Task: estimate the DFT-PBEsol result for wurtzite GaN with Be on 16.7% of the cation sites and Hf on 16.7% of the cation sites (stress-free, one quasi-random Ga32Be8Hf8N48 cell) (remark: the same calculation in HSE06 missed its lab check).
Answer: calculated bandgap (counting any defect levels) 2.04 eV

Q: What does HSE06 on r²SCAN+rVV10 geometries give for Sc/V co-substituted Pca2₁ ZrO2 (Sc on 3.12% of cation sites, V on 3.12% of cation sites) (σ = 0, Zr30ScVO64 SQS (one configuration), lowest path found for P reversal of 32 f.u., no constraint on the path)?
A: The calculated bandgap (at the transition state) is 3.67 eV.

Q: What does HSE06 on r²SCAN+rVV10 geometries give for the polar orthorhombic Pca2_1 phase of ZrO2 with 12.5% of its cations replaced by Al plane by plane in adjacent planes normal to its a axis and 3.12% of its O sites vacant for charge compensation (σ = 0, Zr28Al4O62 cell, lowest unconstrained +P → −P path found for 32 f.u.) (remark: the polar phase is strongly distorted)?
A: The calculated bandgap (at the transition state) is 4.95 eV.

Task: estimate the HSE06 on r²SCAN+rVV10 geometries result for Y/Mo co-substituted Pca2₁ Hf0.5Zr0.5O2 (Y on 12.5% of cation sites, Mo on 6.25% of cation sites) (fully relaxed, one Hf13Zr13Y4Mo2O64 SQS, uniform switching through the tetragonal P4_2/nmc structure) (remark: the tetragonal structure is distorted).
Answer: calculated bandgap (at the transition state) 3.26 eV